DFT results

InGaSb2(11-20) slab (space group P3m1, trigonal), t_film = 8.9 Å; DFT-LDA; EA: 4.08 eV
Cd4SSeTe2(11-20) slab (space group R3m, rhombohedral), t_film = 6.6 Å; HSE; EA: 3.69 eV
trigonal tellurium(0001) slab, t_film = 17.9 Å; HSE03; EA: 5.02 eV [lab value: Te (hexagonal, P3121): electron affinity = 4.44 eV]
bismuth antimonide (BiSb) (space group R3m, rhombohedral), (11-20)-oriented surface, t_film = 13.3 Å; r²SCAN; EA: 4.24 eV
SnSSe (space group Cm), sheet, 1 layer; PBE+D3(BJ) (remark: doubtful); EA: 5.15 eV
yttrium(III) oxide (Y2O3) (space group R-3c, rhombohedral), (0001)-oriented surface, t_film = 10.1 Å; DFT-LDA; EA: 0.79 eV [lab value: Y2O3 (Ia-3): electron affinity = 1.84 eV]
InAgTe2(100) slab (space group P-42_1m, tetragonal), t_film = 3.7 Å; GGA-PBE; EA: 4.47 eV
Rb2Pd3Se4(010) slab (space group Fddd, orthorhombic), t_film = 5.7 Å; r²SCAN; EA: 3.51 eV
γ-gallium(II) selenide (space group R3m, rhombohedral), nanosheet, layer count 4; GGA-PBE (remark: doubtful); EA: 4.14 eV [lab value: GaSe (phase not stated): electron affinity = 3.35 eV]
Mg2SSe(11-20) slab (space group R3m, rhombohedral), t_film = 10.3 Å; GGA-PBE; EA: 3.32 eV
In5GaTe2Se4 (space group Cm, monoclinic), nanosheet, layer count 2; DFT-LDA (remark: doubtful); EA: 4.85 eV
GaAl4As3Sb2(11-20) slab (space group R3m, rhombohedral), t_film = 8.3 Å; DFT-LDA; EA: 4.25 eV
rutile SnO2 (space group P42/mnm), (100) surface, 14.5 Å film; HSE06@PBE; EA: 6.68 eV [lab value: SnO2 (P42/mnm): electron affinity = 4.3 eV]
MgZnO2 (space group R3m), (11-20) surface, 8.1 Å film; GGA-PBEsol; EA: 3.67 eV
Ge2Si (space group P3m1), (11-20) surface, 4.0 Å film, hydrogen-capped; GGA-PBE; EA: 2.84 eV
wurtzite gallium antimonide(10-10) slab (space group P6_3mc, hexagonal), t_film = 7.5 Å; PBE+D3(BJ); EA: 3.99 eV [lab value: GaSb (F-43m): electron affinity = 4.06 eV (approximate value)]
WMo2S6, nanosheet; RPBE; EA: 4.22 eV
zinc-blende aluminium phosphide(110) slab, t_film = 5.8 Å; SCAN; EA: 5.23 eV
antifluorite potassium monoxide(110) slab (space group Fm-3m, cubic), t_film = 9.0 Å; HSE; EA: 1.23 eV
Ga2TeSe (space group P3m1, trigonal), nanosheet, layer count 2; DFT-LDA (remark: doubtful); EA: 4.25 eV
Si3H, nanosheet, outermost H replaced by F; GGA-PBE; EA: 5.75 eV
GaS, sheet; GGA-PBE; EA: 3.67 eV
CdZnTe2(11-20) slab (space group R3m, rhombohedral), t_film = 4.4 Å; RPBE; EA: 2.73 eV
stishovite (SiO2) (space group P42/mnm), (100) surface, 4.2 Å film; GGA-PBEsol; EA: 4.29 eV [lab value: SiO2 (phase not stated): electron affinity = 0.9 eV]